Computed values

Formula & System & Theory & Remark & Average ICOHP of the H-C bonds for added H coordinated to 1 C [eV] & avg. H-C bond order from ICOBI, added H on 1 C \\
\hline
pristine 4H-SiC(112̄0) slab after HF adsorption at 11.2 per nm² & 1.07 nm² supercell & r²SCAN+rVV10 & a rebuilt layer, which a real surface needn't reach; from a provisional projection & -8.36 & 0.88 \\